Computed values

one HF molecule on free-standing monolayer h-BN with a triangular 16-atom hole (ten B and six N) whose 12 rim atoms are replaced by O, the relaxed defect's two sides differ, and one is called the upper
functional: RPBE-D3(0) on r²SCAN+rVV10 geometries
remark: r2SCAN+rVV10 missed its lab check on the few such cases measured; partly strain, at r2SCAN+rVV10's lattice constant
diffusion barrier through the layer from the upper-side physisorption well: 0.118 eV

bare monoclinic-phase ZrO2 (-111) substrate, F atom (bonded to Si, and to Zr of the surface; F-Si 1.80 Å, F-surface Zr 2.22 Å) of intact adsorbed SiF4, coverage 0.75 per nm²
functional: HSE06 ΔSCF on r²SCAN+rVV10 geometries
remark: its lab check passed, but had no case like this; at best metastable, as a reacted form is lower
F 1s binding energy (referenced to the vacuum level of the adsorbate-free surface, calibrated to one measured line): 690.51 eV

Si, (S_Si–Pt_Si) defect complex, charge -1, spin 1/2, about Cs symmetry, nucleus: Si with 1 S at 2.20 Å and 3 Si at 2.32 to 2.39 Å, 3.73 Å from the atom with the most spin, mean of 2 alike
functional: PBEsol on HSE06 geometries
remark: this charge is never the stable one; the isotropic part lacks core polarization
²⁹Si isotropic hyperfine coupling constant: -20.4 MHz
anisotropic HF interaction constant b for ²⁹Si (defined by A∥ = a + 2b): -0.81 MHz

H2 adsorbed on Rh(100)
functional: detailed balance with unit sticking on r²SCAN+rVV10//rev-vdW-DF2
remark: the same calculation in rev-vdW-DF2 missed its lab check on binding energies; some starts fell apart, so it may be short-lived
log10(k_des/s⁻¹) at 200 °C: 11.0
log10(k_des/s⁻¹) at 300 °C: 11.0
log10(k_des/s⁻¹) at 400 °C: 11.0

amorphous In-Ga-Zn-O (In:Ga:Zn = 1:1:4), Zn atom (bonded to 4 O; to 5 O without the defect; 2.45 Å from the defect) at an O vacancy with one H 4.2 Å away (charge -1; as H on metal; the missing O was bonded to 1 In and 3 Zn; the metals nearest to the vacant site are Ga at 1.5 Å, In at 1.8 Å, Zn at 2.5 Å, Zn at 2.6 Å and Zn at 3.3 Å)
functional: r²SCAN
remark: not checked against measurements; a learned potential made the glass; metals trap two of the electrons, and in HSE06 such forms are almost never as stable as charge +1; without the cell's charged background, about 0.2 eV higher per unit of positive charge; with the core hole its sign may differ
initial-state contribution to the Zn 1s binding energy shift from the average over Zn atoms in the defect-free film: 0.07 eV
Zn 1s binding energy shift without final-state effects, relative to the same atom in the absence of the defect: 0.36 eV

the gas-phase oxygen transfer Ru(CH2CHCHCH2)(CO)2 + N2O → RuO(CH2CHCHCH2)(CO)2 + N2
functional: CCSD(T)//ωB97X-D3(BJ)
remark: the same calculation in ωB97M-V missed its lab check on transition metals' reaction enthalpies
ΔH of reaction at 298 K: -130.4 kJ mol⁻¹

reaction Ni(Cp)* → Ni(cyclo[CCHCHCHCH])* + H* on Al/Ni-terminated NiAl(110) precovered with 3.2 I per nm², 0.94 nm² cell
functional: harmonic transition-state theory on r²SCAN+rVV10//rev-vdW-DF2
remark: the same calculation in rev-vdW-DF2 missed its lab check on clean surfaces' barriers; an adsorbate's ring lies on the surface, and has nearly left its metal; the barrier may be too high, as the path starts above the reactants' lowest state
base-10 logarithm of the per-site reverse rate constant in s⁻¹ at 300 °C and unit coverages: 3.8

amorphous In-Ga-Zn oxide (In:Ga:Zn = 1:4:1), O atom (bonded to 2 Ga and 1 Zn; 2.90 Å from the defect) at an O vacancy holding two H (charge 0; as two H on metals; the missing O was bonded to 1 In, 1 Ga and 1 Zn; nearest metals Ga at 1.7 Å, Zn at 2.1 Å, In at 2.3 Å, Ga at 3.3 Å and Ga at 3.7 Å)
functional: r²SCAN
remark: not checked against measurements; a learned potential made the glass; with the core hole its sign may differ
initial-state contribution to the O 1s binding energy shift from the average over O atoms in the defect-free film: -0.17 eV
O 1s binding energy shift without final-state effects, relative to the same atom in the absence of the defect: 0.13 eV